Cs$_2$AuH$_5$ (cesium gold hydride) in I4mm by GGA-PBEsol -> computed smallest valence-to-conduction band gap at the same k-point 1.281 eV
Cu2BiScSe4 in Amm2 by GGA-PBEsol -> computed smallest valence-to-conduction band gap at the same k-point 0.407 eV